[GGA-PBE] tetragonal Ba2ZrMnO6 in P4/mmm, no. 123: ΔHf = -2.70 eV/atom
[PET-OMat-S+D3(BJ) (machine-learned potential)] rhombohedral Al2AsSb in R3m, no. 160, -1.6% biaxial strain in the (0001) plane (remark: without LO-TO splitting): highest phonon wavenumber at q = 0 (without LO–TO splitting) = 368 cm-1
[GGA-PBE] fcc Au: second-order elastic constant C44 = 26.86 GPa; vs measured: C44 42 GPa (fcc)
[HSE] tetragonal K2TaNbO6 in P4/mmm, no. 123: calculated bandgap energy = 2.88 eV; vs measured: KTa0.5Nb0.5O3 (alloy): band gap 3.6 eV